Calculated properties

Q: What does r²SCAN give for Ni3Si [Fm-3m]?
A: The formation energy is -0.4 eV per atom.
In the lab, Ni3Si (Pm-3m) shows a formation enthalpy of -149 kJ/mol, or -0.386 eV/atom (298 K).

Q: What does r²SCAN+U give for KCoMnF7 [Imma]?
A: The volume is 14 Å³ per atom.

Task: estimate the r²SCAN+rVV10 result for Rb2Zn(SeO3)2 [R-3m, rhombohedral].
Answer: density 4.76 g/cm³, energy above competing phases -27 meV/atom and cohesive energy 3.83 eV/atom

Task: estimate the r²SCAN+U result for CsFe3O4 [I41/amd].
Answer: volume 22 Å³ per atom

Q: What does HSE06+D3 give for Sr3Fe2O5 [Immm, orthorhombic]?
A: The magnetic moment is 0.0 μB per atom.

Q: What does GGA-PBEsol give for lutetium oxychloride (LuOCl) [P4/nmm, tetragonal] (compare: structure)?
A: The band gap in PBEsol is 4.94 eV.

Q: What does r²SCAN give for NaCo3O6 [C2/m]?
A: The magnetic moment is 0.0 μB per atom.

Q: What does r²SCAN give for K2NaAlH5 [Amm2, orthorhombic]?
A: The density is 1.66 g/cm³, the energy above competing phases is 29 meV/atom and the cohesive energy is 2.29 eV/atom.